crystal, space group, system, theory, remark, result
TaW₅, "Cmmm, #65", -1.2% [001] uniaxial strain, EAM (force field), without LO-TO splitting, ω_max(Γ) 232 cm-1
Sr₂Sc₂O₅, "P4/mmm, #123", -, B3LYP, -, theoretical band gap E_g 3.9 eV
HfV₃Ga₂C₂, "P3m1, #156", -, rev-vdW-DF2, -, N(E) within ~0.2 eV of E_F 0.541 states/eV per atom
Hf₂SnTe₃H₆, "Cm, #8", -, PET-OMAD-S (machine-learned potential), -, softest optical mode frequency at q = 0 (negative if unstable) 41.01 cm-1
TaNb2Si2, P4/mbm, -, DFT-PBEsol, -, mean atomic volume 16 A^3/atom
In₄AlP₄As, "I4̄m2, #119", -, DFT-PBEsol, -, electron band mass 0.07 m_e
cubic zinc sulfide, -, "+1.6% biaxial strain parallel to (110), zero out-of-plane strain", DFT (r2SCAN), -, mean distance to the closest neighbouring atom 2.354 Å; minimum first-shell distance around S 2.354 Å; first-shell S bond distance (max.) 2.363 Å
Ag₂SrCdCl₆, "R3, #146", -, DFT-PBEsol, -, static dielectric constant ε_0 9
BaSrCuZn, "R3m, #160", -, DFT-PBEsol, -, mean atomic volume 33 A^3/atom
lanthanum yttrium oxide, "P3̄m1, #164", P = 2.5 GPa, hybrid DFT (HSE06), -, theoretical band gap E_g 5.5 eV
NaAlPb2O6, R3, -, DFT-PBEsol, -, mean atomic volume 12 A^3/atom
YCuS₂, "P3m1, #156", using the YCuSe₂ cell parameters, hybrid DFT (HSE06), -, mean distance to the closest neighbouring atom 2.525 Å; mean first-shell distance at the S site 2.527 Å